Simulation summary

crystal, space group, system, method, remark, result
TaHfC2, P4/mmm, "neutral hafnium antisite on the tantalum site, 32-atom cell", WC, -, "near-Fermi-level density of states (DOS, window half-width ≈ 0.4 eV) 0.232 states/eV per atom"
PtCoGeSi, Pmn21, -, MACE-MPA-0 (machine-learned potential), -, formation energy per atom -0.47 eV/atom
NiCoB2, C2/m, "copper substituting for nickel, 1 in 6", PBE, -, "near-Fermi-level density of states (DOS, window half-width ≈ 0.4 eV) 0.429 states/eV per atom"
Sn2ZnCdO6, R3, "indium substituting for tin (site 1 of 2), 1 in 8", AM05, -, calculated largest energy gap near the Fermi level 1.239 eV; calculated ε(lowest unoccupied) − ε(highest occupied) 0.000 eV
MoCrB2, I41md, "(110) surface, 6.4 Å film", WC, doubtful: it includes the strain energy of another functional's geometry, γ_surf 3.18 J/m2
SnVNb2O8, Imm2, -, SevenNet-0 (machine-learned potential), -, G_Hill 59.16 GPa; VRH-averaged elastic modulus E 156.2 GPa; ω_max(Γ) of the simulation cell 681.0 cm-1; Poisson's ratio from the Hill-averaged bulk and shear moduli 0.320; longitudinal acoustic velocity (polycrystalline average) 6.393 km/s; S-wave velocity of the polycrystalline material 3.288 km/s
Al2CoRu, Fm-3m, "neutral aluminum-site vacancy, 32-atom cell", PBEsol, -, "near-Fermi-level density of states (DOS, window half-width ≈ 0.4 eV) 0.859 states/eV per atom"
Na2KCl3, Immm, -, WC, -, harmonic average of the effective mass of holes over crystal directions 1.492 m_0; G_Hill 11.86 GPa; VRH-averaged elastic modulus E 30.08 GPa; Poisson's ratio from the Hill-averaged bulk and shear moduli 0.268; longitudinal acoustic velocity (polycrystalline average) 4.228 km/s
AlGa7P8, P3m1, -, HSE06@PBE, -, calculated largest energy gap near the Fermi level 2.127 eV; calculated ε(lowest unoccupied) − ε(highest occupied) 2.127 eV
NiSi3P4, I-42m, "neutral Ni-on-P antisite, 32-atom cell, from the pure elements", MACE-MPA-0 (machine-learned potential), -, E_f 0.91 eV
LiNaCl2, P4/mmm, -, r²SCAN, -, G_Hill 20.55 GPa; VRH-averaged elastic modulus E 50.69 GPa; Poisson's ratio from the Hill-averaged bulk and shear moduli 0.234; longitudinal acoustic velocity (polycrystalline average) 5.266 km/s; S-wave velocity of the polycrystalline material 3.105 km/s; θD from elastic constants 379.6 K
dinickel boride, I4/mcm, "neutral hydrogen interstitial, 24-atom cell, B-rich", PBE, -, E_f 0.44 eV
Sn2SSe(11-20), R-3m, 8.3 Å film, PET-MAD-S 1.6 (machine-learned potential), -, γ_surf 0.12 J/m2
ZnMg2O3(001), Immm, 13.6 Å film, HSE06@PBE, -, conduction band minimum below the vacuum level 2.72 eV
Ga4TeSe2S, P3m1, -, LDA, -, calculated largest energy gap near the Fermi level 0.369 eV; calculated ε(lowest unoccupied) − ε(highest occupied) 0.369 eV
Sn4GeSi3, Pmm2, -, PBE, -, formation energy per atom 0.13 eV/atom
YCN(010), C2/m, 5.6 Å film, r²SCAN, -, γ_surf 1.37 J/m2
SbVSe4, Imma, "(110) surface, 10.3 Å film", PBE, doubtful, "near-Fermi-level density of states (DOS, window half-width ≈ 0.2 eV) 0.326 states/eV per atom"
BaPbSr2HF7, Pm, -, SevenNet-0 (machine-learned potential), -, formation energy per atom -3.11 eV/atom
GaAlTeO6, P-421m, "(100) surface, 4.6 Å film", HSE06@PBE, -, calculated smallest valence-to-conduction band gap at the same k-point 3.557 eV
germanium antimonide(001), Fm-3m, 14.3 Å film, LDA, -, "near-Fermi-level density of states (DOS, window half-width ≈ 0.2 eV) 0.442 states/eV per atom"
w-aluminium nitride, -, "germanium substituting for aluminum, 1 in 18", PBEsol, -, net spin magnetisation per cell 0.924 μB; max. atomic spin moment ms 0.190 μB
FeCo, -, "(110) slab, about 8 Å thick, with Ga for the outermost Fe", RPBE, -, vacuum work function 4.36 eV
cubic K2SiF6, Fm-3m, "(110) surface, 8.6 Å film", r2SCAN+D4, -, ionization potential (IP) 8.74 eV